DFT results

At the r2SCAN level, Zn$_2$ZrGe$_2$(001) (space group #63) (3.8-Å-thick slab) shows a surface energy per unit area of 1.17 J m⁻².
At the PET-OMat-S (machine-learned potential) level, HfZrCN(11$\bar{2}$0) (space group #156) (8.0-Å-thick slab) shows a surface energy per unit area of 2.39 J m⁻².
According to PBEsol, the (100) surface of TaW6 (space group I4/mmm) (7.9 Å film) has a surface energy per unit area of 4.31 J m⁻².
According to HSE06, Ba$_3$MoO$_6$(010) (space group #12) (12.1-Å-thick slab) (remark: doubtful: the cells may differ in a second way, such as a distortion that only some of them made, so their differences needn't come from the stated change) has a surface energy per unit area of 0.53 J m⁻².
According to r2SCAN+SOC, SrPd$_4$Bi$_2$(001) (space group #136) (10.9-Å-thick slab) (remark: doubtful: it includes the strain energy of another functional's geometry) has a surface energy per unit area of 0.93 J m⁻².
At the HSE06 level, SnTaNbO$_6$(010) (space group #8) (5.8-Å-thick slab) shows a surface energy per unit area of 0.48 J m⁻².
According to r2SCAN, laurionite-type HPbOI(010) (8.3-Å-thick slab) has a surface energy per unit area of 0.25 J m⁻².
According to HSE06, YSc$_4$Ir$_5$(101) (space group #123) (9.5-Å-thick slab) (remark: doubtful: it includes the strain energy of another functional's geometry) has a surface energy per unit area of 2.42 J m⁻².